Within PBEsol, KBaSc₂O₆ (#123) is found to have a lowest Γ-point phonon frequency excluding acoustic modes (imaginary reported as negative) of 102.2 cm⁻¹, a phonon resistivity ρph perpendicular to c at room temperature of 49.08 uOhm cm, a phonon resistivity ρph parallel to c at room temperature of 63.57 uOhm cm, an electron-phonon coupling strength λ of 0.411 and an electron mean free path at room temperature of 2.542 nm.
ordered Hg₀.₅Cd₀.₅S₀.₅Se₀.₅ (#186) was studied in HSE06, where its lowest Γ-point phonon frequency excluding acoustic modes (imaginary reported as negative) equals 22.28 cm⁻¹.
Within PET-OMAD-S (machine-learned potential), TaMoRu₃Ag₃ (#187) is found to have a lowest Γ-point phonon frequency excluding acoustic modes (imaginary reported as negative) of 35.83 cm⁻¹.
SrGa2Te4 (Cccm) was studied in PBEsol, where its lowest Γ-point phonon frequency excluding acoustic modes (imaginary reported as negative) equals 34.38 cm⁻¹.